DFT results

Re solute in Pd2Si (space group #189) (chemical potentials bounded by the elemental phases or spontaneous vacancy formation, competing compounds not considered) was studied in RPBE on r²SCAN geometries (remark: the same calculation in r2SCAN missed its lab check), where its activation energy for Pd-vacancy-mediated diffusion at equilibrium under Pd-rich conditions, referenced to the most stable site equals 2.71 eV and its Q (V_Pd mechanism, equilibrium, Si-rich, from the most stable site) equals 1.65 eV.